crystal  symmetry  case  method  distance from V to O (the nearest O) [Å]  stretching force constant between V and O (the nearest O) [eV/Å²]  distance from V to O (the 2nd to 4th nearest O) [Å]  stretching force constant between V and O (the 2nd to 4th nearest O) [eV/Å²]
wurtzite ZnO  P63mc  V on Zn's site, charge +3  HSE  1.72  24.6  1.73  23.1